DFT results

## MgZnO2 (Pmc21), interstitial Pd, an ordered alloy
DD-RSH-CAM results
distance between Pd and its nearest neighbor O in the +4 charge state: 1.95 Å
distance between Pd and its nearest neighbor O in the +3 charge state: 1.99 Å
distance between Pd and its nearest neighbor O in the +2 charge state: 2.12 Å
distance between Pd and its nearest neighbor O in the +1 charge state: 2.02 Å
distance between Pd and its nearest neighbor O in the 0 charge state: 2.01 Å